With r2SCAN+rVV10, we obtain for W₂LuLiO₈ in P2/c, No. 13 a total magnetic moment per atom of 0.00 Bohr magnetons per atom.
With DFT (r2SCAN), we obtain for CrGaO₃ in C2/m, No. 12 a total magnetic moment per atom of 0.00 Bohr magnetons per atom.